DFT results

Compound, Space group, Case, Method, Remark, Result
BaSrCa₂Ag₂, No. 38, 1/1 superlattice, MACE-MPA-0 (machine-learned potential), -, B_0 20 GPa
Hg₃ZnSe₂Te₂, No. 156, -, r2SCANh, -, calculated energy gap 0.2 eV
Al₃Ga₃N₃P₂As, No. 1, 2/2 superlattice, DFT-HSE06, doubtful: it includes the strain energy of another functional's geometry, ΔE_f -0.6 eV/atom
MgZnC, No. 123, 2/2 superlattice, DFT-r2SCAN, -, ΔE_f 0.4 eV/atom
MnRhZn2, P4/mmm, -, DFT-PBEsol, -, theoretical density 8.983 g/cm3; mean nearest-neighbour distance 2.652 Å; lattice parameter a 3.792 Å; length of lattice vector c 3.709 Å; average nearest-neighbor distance around Rh (CN = 12) 2.662 Å
Dy2VAsO8, I-4m2, 1 + 1 superlattice, DFT-PBEsol, -, ΔE_f -2.7 eV/atom
LaPdGe2, Cmcm, -, DFT-PBEsol, -, mean atomic volume 21 Å³/atom
La2FeRuGe2, P-4m2, 1 + 1 superlattice, DFT-PBEsol, -, electronic DOS in a window of about ±0.4 eV centered on the Fermi energy 0.847 states/eV per atom; Hill shear modulus 36.37 GPa; Young's modulus E in the Hill approximation 94.28 GPa; Γ-point frequency of the computational cell's topmost phonon branch 270.4 cm-1; ν_H 0.296; polycrystalline P-wave velocity 4.019 km s⁻¹
TiMoSe₂Te₂, No. 156, -, rev-vdW-DF2, -, ΔE_f -0.6 eV/atom
MoWO6, P3, 2 + 2 superlattice, r2SCAN-L, -, mean atomic volume 12 Å³/atom
InGa₃P₂As₂, No. 115, -, rMS-RPBEl, doubtful: it includes the strain energy of another functional's geometry, ΔE_f -0.3 eV/atom
NaLaNiCuAs₂, No. 156, 1/1 superlattice, DFT-r2SCAN, -, mean atomic volume 20 Å³/atom